ωB97M-V/SMD//B3LYP-D4 with no outer waters and a literature proton hydration energy run on GeCl₂(OH)₃- + Cl- + H+ = GeCl₃(OH)₂- + H₂O (aqueous) (remark: not checked against measurements, and ωB97M-V/SMD's mean absolute error on binding constants is 8.1 log units) finished: log10 of the equilibrium constant at 25 °C = 1.8, standard Gibbs energy of reaction at 25 °C = -10.2 kJ/mol
r2SCAN+rVV10 run on Si₀.₅Ge₀.₅(100)-(2×1) surface, each dimer atom capped by one F, etch step (*Ge)(*GeF)(*Si)SiF → the surface without it + SiF2(g) (SiF2 leaving, with its neighbour's F), Si site, starting bonds (Å): F 1.59, Si 2.36, Ge 2.39, Ge 2.47, cell 1.22 nm² (remark: for the first to leave a perfect terrace; one random arrangement of the alloy; other bonds change too) finished: zero-point correction to the reaction energy (to the separated products) = -0.09 eV
r2SCAN meta-GGA run on MoP (P-6m2, No. 187), isolated 3.02 nm thick (0001) slab, 19 atomic layers thick, P-terminated top and bottom, current in the [11-20] direction at 300 K, site-projected within atomic spheres finished: share of the ballistic conductance (layer 7 from the top, P) = 0.4 %, share of the ballistic conductance (layer 8 from the top, Mo) = 10.1 %, share of the ballistic conductance (layer 9 from the top, P) = 0.5 %, share of the ballistic conductance (layer 10 from the top, Mo) = 10.3 %
RPBE//rev-vdW-DF2 run on AlCpI2 adsorbed on Al-terminated Al3Ta(110) (remark: the same calculation in rev-vdW-DF2 missed its lab check) finished: adsorption energy (negative if bound) = -1.15 eV, formation energy (against Al(s), CH4(g), HI(g) and H2(g)) = 3.47 eV
B2GP-PLYP-D3(BJ)//ωB97X-D3(BJ) run on gas-phase dissociative ionization e⁻ + n-C3F7OCF=CF2 → CF3CFCF2OCFCF2⁺ (rearranged) + F + 2 e⁻, parent molecule: perfluoro(propyl vinyl ether) (remark: this method's mean absolute error is over its lab check's limit; a ground state's spin is unsure) finished: thermochemical threshold energy at 0 K = 14.00 eV
ωB97M-V//ωB97X-D3(BJ) run on gas-phase dissociation GaBr3(SMe2) → GaBr2(SMe2) + Br (remark: not checked against measurements) finished: bond dissociation energy at 0 K = 3.68 eV
DD-r2SCAN run on α-Al₂O₃, Ca dopant on an Al site, total spin moment of 1 μB in the 0 charge state and 0 μB in the -1 charge state finished: mass-weighted displacement ΔQ between the charge states (0/-1) = 1.75 amu^½ Å, largest displacement of an atom between the charge states (0/-1) = 0.17 Å
PBE0-D3(BJ) run on gaseous V(vinyl)Cl3 finished: V-C distance (centre to ligand) = 1.957 Å, shortest V-Cl distance (centre to ligand) = 2.134 Å, longest V-Cl distance (centre to ligand) = 2.151 Å, intrinsic atomic orbital charge on the central V = 1.19 e, Bader charge on the central V = 1.82 e